## C2GdRh (Amm2)
r²SCAN results
E_form: -0.40 eV atom⁻¹

## BiO4Pb (P4/mmm)
r²SCAN results
E_form: -0.88 eV atom⁻¹

## Bi2NiO6 (P4_2/mnm)
r2SCAN+U results
E_form: -1.06 eV atom⁻¹

## RbMnCu3As2 (Pnma)
r2SCAN+rVV10 results
E_form: -0.25 eV atom⁻¹

## MnO6V2 (C222)
r²SCAN results
E_form: -2.41 eV atom⁻¹
experimental value: MnO6V2 (C2/m): formation enthalpy -477.9 kcal/mol (powder, 298.15 K, from the elements, solution calorimetry)

## CsLiZn2Br6 (I4/mcm)
r2SCAN+rVV10 results
E_form: -1.22 eV atom⁻¹

## Cl4MoTl (Cmcm)
r2SCAN+U+rVV10 results
E_form: -1.19 eV atom⁻¹

## PaOBr3 (C2/m)
r2SCAN+rVV10 results
E_form: -2.27 eV atom⁻¹

## TaFeCoSi (F-43m)
r²SCAN results
E_form: -0.37 eV atom⁻¹

## BeP2Si (I-42d)
r²SCAN results
E_form: -0.45 eV atom⁻¹

## B3Na2O (Cmcm)
r2SCAN+rVV10 results
E_form: -0.60 eV atom⁻¹

## ClLi7N2 (Cmmm)
r2SCANh results
E_form: -0.70 eV atom⁻¹

## NbCuSiH (P4/nmm)
r²SCAN results
E_form: -0.23 eV atom⁻¹

## Be2Li10O7 (P-1)
GGA-PBE results
E_form: -2.01 eV atom⁻¹

## CrO5Sr3 (P4/mmm)
r2SCAN+U results
E_form: -2.85 eV atom⁻¹

## Bi6KSr2 (Cmcm)
r²SCAN results
E_form: -0.54 eV atom⁻¹